{"compound": "CH3CH2CH2C adsorbed on the Al/Ru-terminated RuAl(110) surface", "method": "rev-vdW-DF2", "net Bader charge on the adsorbate [e]": -0.60, "work function change on adsorption (one adsorbate per 1.01 nm²) [eV]": -0.55, "highest harmonic wavenumber of the adsorbate [cm-1]": 3006}
{"compound": "free-standing Hf0.5Zr0.5O2 slab (parent phase: tetragonal P42/nmc, orientation: (100), cation layers: 12)", "system": "indexed on a 3.6 × 3.6 × 5.2 Å cell, Hf and Zr in alternate planes, bare", "method": "r2SCAN+rVV10", "remark": "the same calculation in HSE06 missed its lab check; the k-mesh can miss a band edge", "ionisation energy (from the bulk band edge, mean of both faces) [eV]": 6.24}